Computed values

CaIrGa4 (space group Pmma, no. 51)
functional: DFT (r2SCAN)
cell volume per atom: 18.2 Å^3/atom

CaMgSn6 (space group P4/mmm), Ta substituting for Ca, 1 in 4
functional: BEEF-vdW
density of states within about 0.4 eV of the Fermi energy: 0.473 states/eV per atom

Ti4MnCu (space group P4/mmm, no. 123), Cu_Mn^{0} center, 24-atom cell
functional: DFT-PBEsol
density of states within about 0.4 eV of the Fermi energy: 1.102 states/eV per atom

ordered Sn0.25Si0.25Ge0.5 (010) surface (space group Imm2, no. 44), 13.6 Å film, hydrogen-capped
functional: HSE12
electron affinity (EA): 3.80 eV

Y5Ga2Sn (space group Fmmm, no. 69), Sb_Sn center, 1 in 4
functional: DFT (r2SCAN)
ΔE_sub: -0.56 eV

CaAu2Zn5 (space group Immm), neutral C interstitial, 24-atom cell
functional: vdW-DF3-opt2
density of states within about 0.4 eV of the Fermi energy: 0.334 states/eV per atom

ordered Zr0.5Ti0.5Au3 (space group C2/m, no. 12), Ti_Au^{0} center (next to 8 Au, 2 Ti and 2 Zr), 32-atom cell
functional: DFT (r2SCAN)
average outward displacement of the defect's nearest neighbors: -0.037 angstrom
maximum host-atom displacement: 0.124 angstrom

Mn2Rh3Sb (space group P-3m1)
functional: DFT (r2SCAN)
computed band gap: 0.00 eV

AlTaC2 (space group P3m1, no. 156), Ge_Al center, 1 in 9
functional: DFT-PBEsol
ΔE_sub: 1.74 eV

MgSc2Pd3 (space group P-3m1), (10-10) surface, 11.9 Å film
functional: vdW-DF3-opt1
vacuum work function: 3.79 eV

USbAsO6 (space group Cm), sheet, 1 layer
functional: HISS
computed band gap: 4.60 eV

SrRh4P3 (space group P4/mmm, no. 123), Se_P center (4-fold site), 1 in 12
functional: PET-OMat-S (machine-learned potential)
ΔE_sub: 0.81 eV